Compound  System  Functional  Remark  E_seg^FS (interstitial site in bulk Au → most stable site on either fracture surface, negative = bound) [eV]
C at the fcc Au Σ5 (210)[001] symmetric tilt GB  Γ = 1/0.76 atoms/nm²  r²SCAN  not checked against measurements  -1.10